First-principles data

With PBE0-D3(BJ) on r2SCAN+rVV10 geometries, we obtain for the reaction Si-O + HF → Si-F + H-O of one molecule with one Si-O bond in low-density amorphous SiO2 (one bond chosen for product stability, 1.63 Å long, coordination 4 O at the attacked Si and 2 Si at the leaving O, angle at that O 160°) (remark: the glass is a bond-switching model) a calculated zone-centre energy gap of the cell prior to the molecule's arrival of 8.24 eV, a calculated zone-center band gap of the supercell with the intact molecule next to the reaction site of 8.26 eV, a calculated transition-state band gap at Γ of 8.10 eV and a calculated supercell band gap at Γ in the product state of 8.20 eV.